DFT results

At the PBEsol+DMFT level, Cu replacing Mn in MnFeAl₄ (space group P4/mmm) (1 out of 4) shows a maximum long-time d-shell magnetic moment in the paramagnetic phase of 1.052 Bohr magnetons and a highest instantaneous on-site magnetic moment of the d electrons of 2.047 Bohr magnetons.
According to PBEsol+DMFT, Rh₃Pt₄ (space group Fmmm) has a maximum long-time d-shell magnetic moment in the paramagnetic phase of 0.256 Bohr magnetons, a highest instantaneous on-site magnetic moment of the d electrons of 1.314 Bohr magnetons and a quasiparticle mass enhancement of 1.150.
According to PBEsol+DMFT, FePt₄Pd₄ (space group I4/mmm) has a maximum long-time d-shell magnetic moment in the paramagnetic phase of 2.966 Bohr magnetons and a highest instantaneous on-site magnetic moment of the d electrons of 3.096 Bohr magnetons.
According to PBEsol+DMFT, Cr₂Fe₅ (space group I4/mmm) has a maximum long-time d-shell magnetic moment in the paramagnetic phase of 1.948 Bohr magnetons and a highest instantaneous on-site magnetic moment of the d electrons of 2.433 Bohr magnetons.
According to PBEsol+DMFT, Ti₃VC₂P₂ (space group P3m1) has a maximum long-time d-shell magnetic moment in the paramagnetic phase of 0.196 Bohr magnetons and a highest instantaneous on-site magnetic moment of the d electrons of 1.787 Bohr magnetons.
At the PBEsol+DMFT level, CoPt3 (space group Pm-3m) shows a maximum long-time d-shell magnetic moment in the paramagnetic phase of 1.677 Bohr magnetons and a highest instantaneous on-site magnetic moment of the d electrons of 1.951 Bohr magnetons.
At the PBEsol+DMFT level, Fe₈Al₅ZnGe₂ (space group I4mm) (distant dopant pair) shows a maximum long-time d-shell magnetic moment in the paramagnetic phase of 1.478 Bohr magnetons and a highest instantaneous on-site magnetic moment of the d electrons of 2.091 Bohr magnetons.
According to PBEsol+DMFT, a (0 0 1) slab of PdSbF₆ (space group Fm-3m) (8.3 Å thick film) has a maximum long-time d-shell magnetic moment in the paramagnetic phase of 0.974 Bohr magnetons and a highest instantaneous on-site magnetic moment of the d electrons of 1.015 Bohr magnetons.
At the PBEsol+DMFT level, VOs (space group Pm-3m) shows a maximum long-time d-shell magnetic moment in the paramagnetic phase of 0.301 Bohr magnetons, a highest instantaneous on-site magnetic moment of the d electrons of 1.810 Bohr magnetons and a quasiparticle mass enhancement of 1.256.
At the PBEsol+DMFT level, the neutral O vacancy (site 4 of 5) in Sc₂AlNbO₇ (space group Cm) (calculated in a cell of 33 atoms) shows a maximum long-time d-shell magnetic moment in the paramagnetic phase of 0.028 Bohr magnetons and a highest instantaneous on-site magnetic moment of the d electrons of 1.409 Bohr magnetons.
According to PBEsol+DMFT, KRhS₂ (space group C2/m) has a maximum long-time d-shell magnetic moment in the paramagnetic phase of 0.000 Bohr magnetons and a highest instantaneous on-site magnetic moment of the d electrons of 1.161 Bohr magnetons.
According to PBEsol+DMFT, V2MoCo (space group Fm-3m) has a maximum long-time d-shell magnetic moment in the paramagnetic phase of 0.455 Bohr magnetons and a highest instantaneous on-site magnetic moment of the d electrons of 1.853 Bohr magnetons.
According to PBEsol+DMFT, Nb replacing La (site 1 of 2) in cubic lanthanum oxide (space group Ia-3) (1 out of 16) has a maximum long-time d-shell magnetic moment in the paramagnetic phase of 1.747 Bohr magnetons and a highest instantaneous on-site magnetic moment of the d electrons of 2.073 Bohr magnetons.
According to PBEsol+DMFT, Pt replacing Fe in iron monoaluminide (space group Pm-3m) (Pt doping level: 6.25%) (remark: doubtful: the result may owe much to the strain of another method's geometry) has a maximum long-time d-shell magnetic moment in the paramagnetic phase of 0.832 Bohr magnetons and a highest instantaneous on-site magnetic moment of the d electrons of 1.841 Bohr magnetons.
At the PBEsol+DMFT level, Mo replacing Au in TiAu₂ (space group I4/mmm) (1 out of 18) shows a maximum long-time d-shell magnetic moment in the paramagnetic phase of 0.575 Bohr magnetons and a highest instantaneous on-site magnetic moment of the d electrons of 1.787 Bohr magnetons.
At the PBEsol+DMFT level, dicobalt boride (space group I4/mcm) shows a maximum long-time d-shell magnetic moment in the paramagnetic phase of 0.466 Bohr magnetons and a highest instantaneous on-site magnetic moment of the d electrons of 1.498 Bohr magnetons.
At the PBEsol+DMFT level, Co₆Ni₃Cu (space group Amm2) shows a maximum long-time d-shell magnetic moment in the paramagnetic phase of 1.073 Bohr magnetons, a highest instantaneous on-site magnetic moment of the d electrons of 1.684 Bohr magnetons and a quasiparticle mass enhancement of 2.575.
According to PBEsol+DMFT, K₂ScRuO₆ (space group Fm-3m) has a maximum long-time d-shell magnetic moment in the paramagnetic phase of 0.372 Bohr magnetons and a highest instantaneous on-site magnetic moment of the d electrons of 1.733 Bohr magnetons.
At the PBEsol+DMFT level, a (1 0 1) slab of copper sulfate (space group P-42c) (3.9 Å thick film) shows a maximum long-time d-shell magnetic moment in the paramagnetic phase of 0.963 Bohr magnetons and a highest instantaneous on-site magnetic moment of the d electrons of 0.988 Bohr magnetons.
At the PBEsol+DMFT level, a (10-10) slab of Sc₃Ru₂PdIn₃ (space group P-62m) (13.2 Å thick film) shows a maximum long-time d-shell magnetic moment in the paramagnetic phase of 0.096 Bohr magnetons, a highest instantaneous on-site magnetic moment of the d electrons of 1.465 Bohr magnetons and a quasiparticle mass enhancement of 1.049.
At the PBEsol+DMFT level, Co5Ir7 (space group Cmmm) shows a maximum long-time d-shell magnetic moment in the paramagnetic phase of 0.618 Bohr magnetons, a highest instantaneous on-site magnetic moment of the d electrons of 1.589 Bohr magnetons and a quasiparticle mass enhancement of 1.562.
At the PBEsol+DMFT level, Pd replacing Ni in infinite-layer LaNiO₂ (1 out of 8) shows a maximum long-time d-shell magnetic moment in the paramagnetic phase of 0.883 Bohr magnetons and a highest instantaneous on-site magnetic moment of the d electrons of 1.082 Bohr magnetons.
At the PBEsol+DMFT level, Pd substituting for Ge in Cr3Ge (space group Pm-3n) (25% Pd) shows a maximum long-time d-shell magnetic moment in the paramagnetic phase of 0.203 Bohr magnetons and a highest instantaneous on-site magnetic moment of the d electrons of 1.993 Bohr magnetons.
At the PBEsol+DMFT level, the neutral Co vacancy (next to 6 Co and 6 Cu) in Co₄NiCu₃ (space group R-3m) (calculated in a cell of 32 atoms) shows a maximum long-time d-shell magnetic moment in the paramagnetic phase of 1.080 Bohr magnetons and a highest instantaneous on-site magnetic moment of the d electrons of 1.675 Bohr magnetons.
At the PBEsol+DMFT level, Au replacing Co in CoGaGe (space group P4/nmm) (1 out of 8) shows a maximum long-time d-shell magnetic moment in the paramagnetic phase of 0.358 Bohr magnetons and a highest instantaneous on-site magnetic moment of the d electrons of 1.392 Bohr magnetons.
According to PBEsol+DMFT, Re replacing W (next to 8 Al and 4 Cu) in W₄CoCuAl₁₀ (space group P4/mmm) (Re doping level: 12.5%) has a maximum long-time d-shell magnetic moment in the paramagnetic phase of 1.003 Bohr magnetons and a highest instantaneous on-site magnetic moment of the d electrons of 1.615 Bohr magnetons.
At the PBEsol+DMFT level, TiNbW₂N₄ (space group Amm2) shows a maximum long-time d-shell magnetic moment in the paramagnetic phase of 0.070 Bohr magnetons and a highest instantaneous on-site magnetic moment of the d electrons of 1.576 Bohr magnetons.
According to PBEsol+DMFT, Li₂MnF₅ (space group C2/c) has a maximum long-time d-shell magnetic moment in the paramagnetic phase of 3.921 Bohr magnetons and a highest instantaneous on-site magnetic moment of the d electrons of 3.970 Bohr magnetons.
At the PBEsol+DMFT level, a (1 0 0) slab of FeCoPt (space group I4mm) (4.0 Å thick film) shows a maximum long-time d-shell magnetic moment in the paramagnetic phase of 2.795 Bohr magnetons and a highest instantaneous on-site magnetic moment of the d electrons of 2.935 Bohr magnetons.
At the PBEsol+DMFT level, Ba₂FeBiO₆ (space group I4/mmm) (remark: not the ground state) shows a maximum long-time d-shell magnetic moment in the paramagnetic phase of 3.326 Bohr magnetons and a highest instantaneous on-site magnetic moment of the d electrons of 3.536 Bohr magnetons.
At the PBEsol+DMFT level, the (11-20) surface of ZrFeSb (space group P63mc) (6.5 Å film) shows a maximum long-time d-shell magnetic moment in the paramagnetic phase of 2.025 Bohr magnetons and a highest instantaneous on-site magnetic moment of the d electrons of 2.406 Bohr magnetons.
At the PBEsol+DMFT level, O replacing C (site 1 of 4) in Ta₅Nb₃C₈ (space group R-3m) (O doping level: 12.5%) shows a maximum long-time d-shell magnetic moment in the paramagnetic phase of 0.099 Bohr magnetons and a highest instantaneous on-site magnetic moment of the d electrons of 1.685 Bohr magnetons.